DFT results

Within rev-vdW-DF2, the band of the O-H stretch of OH bonded to Si (one mode per cell) at the reacting site before the step O-SiMe3* + SiCl4 → O-SiCl3* + SiMe3Cl (earlier: SiMe3(NMe2) binds at O-H and loses NMe2 as HNMe2) on Q³ α-cristobalite SiO$_{2}$(101) surface (4.9 SiOH nm⁻²) (lateral cell size 1.6 nm²) (remark: such values missed their lab check in r2SCAN+rVV10) is found to have a harmonic vibrational frequency of 3653 cm-1. The beryllium-magnesium pair ($\mathrm{Be_{In}}$–$\mathrm{Mg_{In}}$) in indium(III) phosphide (InP) (charge 0, Cs symmetry, local vibrational mode: the 2nd highest of 11 found about its light atoms) was studied in HSE06 at r2SCAN's lattice (remark: the defect has a further local mode, which wasn't calculated; further local modes may be missing), where its ω$_{harm}$ (64-site cell, 1 k-point) equals 540 cm-1. The band of the skeletal bend at CH bonded to two C and Ru (mixed with the bend of CH bonded to two C and Ir; skeletal bend at Ru bonded to five C and three Ir; the higher in wavenumber of 2 such; 2 modes per cell) at the reacting site after the step RuCp2 → Ru(C5H5)* + C5H5* on clean Ir(111) (lateral cell size 1.0 nm²) was studied in rev-vdW-DF2 (remark: such values missed their lab check in r2SCAN+rVV10; the product may have lower forms), where its intensity-weighted mean harmonic frequency equals 802 cm-1. Si on Hf's site next to interstitial O in HfZrO4 [Pc] (polar orthorhombic phase, Hf and Zr in alternate (001) planes, charge -2, at a 3-fold site of O, C1 symmetry, further mode above the host's phonon bands: the only one, largest on an O with 1 Hf, 2 Zr and 1 O as neighbours) was studied in r2SCAN, where its harmonic frequency equals 800 cm-1. Within PBEsol, the band of the antisymmetric C-H stretch of CH3 bonded to C (6 modes per cell) at the reacting site after the step Si-H* + Hf(NEtMe)4 → Si-Hf(NEtMe)3* + HNEtMe on H-terminated Si$_{0.5}$Ge$_{0.5}$(100)-(2×1) (one H per dimer atom) (lateral cell size 1.2 nm²) (remark: one random arrangement of the alloy; the product may have lower forms) is found to have an intensity-weighted mean harmonic frequency of 3031 cm-1. The band of the O-H stretch of OH bonded to Hf (one mode per cell) at the reacting site before the step O-H* + O-MoO2Cl* → (O)2MoO2* + HCl (earlier: MoO2Cl2 binds at O-H and loses Cl as HCl) on hydroxylated ($\bar{1}$11) face of monoclinic-phase HfO$_{2}$ with singly coordinated OH at 2.3 nm⁻² and bridging OH at 2.3 nm⁻² (lateral cell size 1.3 nm²) was studied in PBEsol (remark: such values missed their lab check in r2SCAN+rVV10; other bonds also changed, which the equation doesn't show), where its harmonic vibrational frequency equals 3707 cm-1. Within PBEsol, the band of the antisymmetric C-H stretch of CH3 bonded to N (2 modes per cell) at the reacting site after the step SiMe3(NMe2) → SiMe3* + NMe2* on clean Al(111) (lateral cell size 1.1 nm²) (remark: such values missed their lab check in r2SCAN+rVV10; the product may have lower forms) is found to have an intensity-weighted mean harmonic frequency of 2946 cm-1. The band of the antisymmetric deformation of CH3 bonded to C (6 modes per cell) at the reacting site before the step O-SiH2(NHtBu)* + H2O → O-SiH2(OH)* + tBuNH2 (earlier: SiH2(NHtBu)2 binds at O-H and loses NHtBu as tBuNH2) on amorphous InGaZnO4 with 6.9 OH per nm² (1.2 nm² cell) was studied in r2SCAN+rVV10 (remark: such values missed their lab check in r2SCAN+rVV10; one small patch, and a learned potential made the glass), where its intensity-weighted mean harmonic frequency equals 1491 cm-1 and its harmonic frequency with H replaced by D equals 1063 cm-1.